DFT results

According to PBE+D3(BJ), HfSnS4 (space group P2/m) (-1.5% biaxial strain in the (100) plane) has an energy relative to the unstrained cell of 4.922 meV/atom and a mean in-plane stress, positive in tension of -2.365 GPa.
According to PET-OMat-S (machine-learned potential), HfZr$_{2}$NbO$_{8}$ (space group Pmm2) ((001) plane strained biaxially by +3.6%) has an energy relative to the unstrained cell of 45.70 meV/atom and a mean in-plane stress, positive in tension of 17.06 GPa.
At the PBE+D3(BJ) level, W3MoS8 (space group Pmm2) (-1.2% biaxial strain in the (010) plane) shows an energy relative to the unstrained cell of 5.087 meV/atom and a mean in-plane stress, positive in tension of -3.756 GPa.
At the GFN1-xTB (tight binding) level, Ga2AlPAs2 (space group C2) (+1.5% biaxial strain in the (001) plane) shows an energy relative to the unstrained cell of 2.749 meV/atom and a mean in-plane stress, positive in tension of 1.240 GPa.
According to r2SCAN+rVV10, 2H-WSe2 (space group P63/mmc) (-3% biaxial strain in the (0001) plane) has an energy relative to the unstrained cell of 30.02 meV/atom and a mean in-plane stress, positive in tension of -8.097 GPa.
According to GFN1-xTB (tight binding), a sheet of PtSSe (-1% biaxial strain in its plane) has an energy relative to the unstrained cell of 1.741 meV/atom and a mean in-plane stress, positive in tension of -0.730 N/m.
According to DFT (LDA), In5P2Sb3 (space group Imm2) (+2% uniaxial strain along [010], other dimensions held) has an energy relative to the unstrained cell of 3.458 meV/atom and a uniaxial stress, positive in tension of 1.810 GPa.
According to PET-OMAD-S (machine-learned potential), VMo3C2 (space group Pc) (+2% biaxial strain in the (001) plane, other dimensions held) has an energy relative to the unstrained cell of 17.78 meV/atom and a mean in-plane stress, positive in tension of 11.52 GPa.
At the MACE-MPA-0 (machine-learned potential) level, rutile MnF$_{2}$ (space group P4$_{2}$/mnm) ((001) plane strained biaxially by +3.6%) (remark: not the ground state) shows an energy relative to the unstrained cell of 11.53 meV/atom and a mean in-plane stress, positive in tension of 3.636 GPa.
According to PET-OMat-S (machine-learned potential), BiAlO$_{3}$ (space group R3m) (under uniaxial strain of +0.75% in the [11$\bar{2}$0] direction) has an energy relative to the unstrained cell of 0.033 meV/atom and a uniaxial stress, positive in tension of -0.530 GPa.
At the DFT (LDA) level, ordered Cd$_{0.25}$Zn$_{0.25}$Hg$_{0.5}$Te (space group P$\bar{4}$2m) (uniaxial [001] strain of +3%, laterally clamped) shows an energy relative to the unstrained cell of 5.217 meV/atom and a uniaxial stress, positive in tension of 1.770 GPa.
According to DFT-r2SCAN, pre-perovskite PbTiO$_{3}$ (space group I4/m) (under biaxial strain of -2.25% in the (110) plane, other dimensions fixed) (remark: doubtful: it includes the strain energy of another functional's geometry) has an energy relative to the unstrained cell of 0.023 meV/atom.